Computed values

Task: estimate the DD-PBE0 on HSE06 geometries result for a Sr atom occupying a Zr lattice site adjacent to a C atom occupying an O lattice site in monoclinic zirconium(IV) oxide (No. 14) (charge +1, spin 1/2, on the O site with 3 Zr at a mean 2.09 Å, about C1 symmetry, nucleus: Zr with 6 O at 2.00 to 2.30 Å and 1 C at 2.43 Å, 2.43 Å from the atom with the most spin) (remark: this charge is never the stable one; the isotropic part is numerically unsure by about 3 MHz; the isotropic part lacks core polarization).
Answer: isotropic ⁹¹Zr HFCC -24.5 MHz